DFT results

| Formula | Functional | Framework energy relative to the quartz phase [kJ/mol per T] |
|---|---|---|
| CAN-structured SiO₂ molecular sieve under 3 bar at 360 K | PBE-D3(BJ) | 10.4 |